We ran B3LYP-D4/C-PCM on the first intermediate in the aqueous cleavage of the Si-Si bond of SiH(OH)-Si on an edge of a ten-atom cage cut from silicon and capped with H, as on a (100) face (a cluster model of silicon) by HF2⁻ (3 further explicit waters, etchant at 1 mol/L, associative path; at this point: adduct) and found that its Si–Si_LG distance (LG: leaving group) is 2.359 Å, its length of the new Si-F bond is 1.873 Å and its angle subtended at the central atom by the added group and the leaving group is 89 degrees.

When N at a vacancy trap on the Ni sublattice of cubic Ni$_{3}$Si (trinickel silicide) (Pm$\bar{3}$m) (N coordinated by 5 Ni, vacancy formation energy included, N referenced to gas-phase N$_{2}$ and removed Ni to elemental Ni) is calculated with r2SCAN+rVV10 on rescaled r2SCAN geometries (remark: not checked against measurements), the E$_{sol}$ (no ZPE) is 2.66 eV and the impurity solution energy after r2SCAN zero-point correction is 2.71 eV.

We ran B2GP-PLYP-D3(BJ)//ωB97X-D3(BJ) on the gas-phase dissociation SeHMe → SeH + CH3 (remark: not checked against measurements) and found that its energy required to break the bond at T = 0 K is 2.57 eV.

We ran DFT-r2SCAN on an O atom (bonded to 1 In, 1 Ga and 1 Zn; 3.45 Å from the defect) at an O vacancy (charge +2; the missing O was bonded to 1 In and 3 Zn; nearest metals Zn at 2.0 Å, Zn at 2.1 Å, In at 2.3 Å, Zn at 2.6 Å and In at 3.2 Å) in amorphous-phase InGaZnO$_{4}$ (remark: not checked against measurements; a learned potential made the glass; without the cell's charged background, about 0.2 eV higher per unit of positive charge; with the core hole its sign may differ) and found that its initial-state chemical shift of the O 1s binding energy from its mean in the defect-free film is -0.36 eV and its initial-state oxygen 1s core-electron binding energy minus that of the same atom without the defect is 0.07 eV.

When the reaction CH2CC* → CH2* + C2* on Si-terminated MnP-type RhSi(011) (axes b < a < c) is calculated with rev-vdW-DF2 (remark: not checked against measurements), the Δ$_{r}$E for separately adsorbed species is 0.74 eV.

We ran HSE06 ΔSCF on r2SCAN geometries on the Sn$_{\mathrm{Ge}}$–H$_{\mathrm{i}}$ center in zinc blende SiGe (F$\bar{4}$3m) (an ordered alloy, charge -1, atom: Ge with 4 Si at 2.38 to 2.40 Å, 2.7 Å from the defect) (remark: such values missed their lab check; one k-point can split like atoms by about 0.3 eV) and found that its change in germanium 2p binding energy from its perfect-crystal value is -0.48 eV.

We ran transition-state theory on optB88-vdW//r2SCAN+rVV10 on the reaction Mo(CO)6 → Mo(CO)5* + CO* at a full inhibitor layer of hexanethiol (bound by HexSH → C6H13S* + ½ H2; 6.1 per nm²), less one molecule per cell, on clean (110) facet of W (10 Pa gas pressure, 1.48 nm² cell) (remark: not checked against measurements; a lower path may exist; from a constrained structure, not a true saddle; the reference layer relaxed to a lower form; the top may be a constrained point on the way into the layer; with estimated vibrations) and found that its lg(r$_{net}$ / s⁻¹) per site, competing pathways excluded, T = 150 °C is -35.4, its lg(r$_{net}$ / s⁻¹) per site, competing pathways excluded, T = 250 °C is -29.0 and its lg(r$_{net}$ / s⁻¹) per site, competing pathways excluded, T = 350 °C is -24.7.

When an O atom (bonded to 2 Si at 1.64 to 1.66 Å with an angle of 130°; 2.5 Å from the defect's centre; 0.9 Å into the amorphous SiO2 from the interface) at interstitial H (charge +1; 1.2 Å into the Si from the interface) in a stack of SiO2 on Si(110) is calculated with HSE06 ΔSCF (remark: atoms' shifts narrowly missed their lab check; one small model of the interface; includes a wider rearrangement of the stack), the ΔBE(O 1s) vs. the interior mean of defect-free amorphous SiO$_{2}$ is -0.01 eV.

When a Zn atom (bonded to 4 O; 2.84 Å from the defect) at interstitial H (charge +1; as a hydroxyl; nearest metals Ga at 2.5 Å, In at 2.7 Å, Ga at 2.8 Å, Zn at 2.8 Å and In at 2.9 Å) in amorphous In-Ga-Zn oxide (In:Ga:Zn = 2:2:1) is calculated with DFT-r2SCAN (remark: such values missed their lab check; a learned potential made the glass), the C_Q (e²qQ/h) of ⁶⁷Zn is 13.4 MHz and the electric field gradient asymmetry parameter is 0.56.

When a freestanding 0.8-nm-thick (110)-oriented thin film of cubic CoAl (cobalt aluminide) (Pm$\bar{3}$m) (4 atomic layers thick, top surface covered by an ordered hydrogen overlayer at 8.9 atoms nm⁻²) is calculated with RPBE on rescaled PBEsol geometries, the Fermi-level DOS normalized per conductor atom is 0.747 states/(eV atom).

We ran RPBE//rev-vdW-DF2 on CH$_{3}$C(CH$_{2}$)OH* → CH$_{3}$C(CH)OH* + H* on Ru(0001) and found that its E$_{a}$ from the adsorbed reactant is 0.28 eV and its transition-state energy relative to the gas-phase reactant is 0.01 eV.

We ran ωB97M-V//r2SCAN+rVV10 on the reaction O-H* + Hf(OiPr)4 → O-Hf(OiPr)3* + iPrOH (Hf(OiPr)4 = tetraisopropoxohafnium) on amorphous Al$_{2}$O$_{3}$ surface bearing 7.2 OH groups per nm² (cell footprint 2.22 nm²) (remark: not checked against measurements; one patch of a glass that a learned potential made; the slab has a lower form) and found that its energy change of reaction from isolated reactants to adsorbed products is -3.10 eV, its overall reaction energy, separated reactants to separated products is -2.29 eV and its desorption energy of the gaseous by-product is 0.81 eV.

When gaseous W(SiMe3)F5 (name: pentafluoro(trimethylsilyl)tungsten) is calculated with ωB97X-D3(BJ), the r(W-Si) is 2.577 Å, the length of the shortest bond between central W and ligand F is 1.851 Å, the longest W–F distance from the central atom to a ligand is 1.879 Å, the narrowest F–W–F angle is 81 degrees, the largest angle subtended at W by two F atoms is 161 degrees and the smallest F–W–Si valence angle is 75 degrees.

We ran HSE06-D3(BJ)//r2SCAN+rVV10 on the reaction Ru(chd)(CO)3 → Ru(chd)(CO)2* + CO (Ru(chd)(CO)3 = tricarbonyl(1,3-cyclohexadiene)ruthenium) at a full inhibitor layer of bis(dimethylamino)dimethylsilane (bound by SiMe2(NMe2)2 + H* → SiC4H12N* + C2H7N; 0.7 per nm²) on methylated amorphous SiO$_{2}$ as a model for SiOCH, with 2.8 Si–CH$_{3}$ nm⁻² and 1.4 OH nm⁻² (cell footprint 1.45 nm²) (remark: not checked against measurements; a spectator ligand has slipped on or left its metal; from a constrained structure, not a true saddle; one patch of a glass that a learned potential made; the constraint may raise the top; the slab may have a lower form; the true top may be higher) and found that its ΔE‡ relative to the separated reactants is 1.59 eV, its activation energy from the adsorbed state is 2.29 eV and its inhibitor-induced shift in transition-state energy (inhibited minus uninhibited surface, each at its best site) is 0.67 eV.

We ran rev-vdW-DF2 on the reaction NiCp(NO)* + H* → Ni(NO)* + CpH* on Al/Ni-terminated NiAl(110) (remark: this method missed its lab check; the saddle is only one stage's, and another may be higher; DFT didn't follow the whole path) and found that its ΔE‡ from the separately adsorbed reactants is 2.03 eV.

We ran r2SCAN+rVV10//rev-vdW-DF2 on Al(N(CH3)2)2(EtCp) adsorbed on Al-terminated RuAl(100) (remark: the same calculation in rev-vdW-DF2 missed its lab check on binding energies) and found that its adsorption Gibbs free energy ΔG$_{ads}$(T, p) at T = 200 °C and p = 10 Pa, harmonic approximation is -1.54 eV, its adsorption Gibbs free energy ΔG$_{ads}$(T, p) at T = 300 °C and p = 10 Pa, harmonic approximation is -1.17 eV and its adsorption Gibbs free energy ΔG$_{ads}$(T, p) at T = 400 °C and p = 10 Pa, harmonic approximation is -0.81 eV.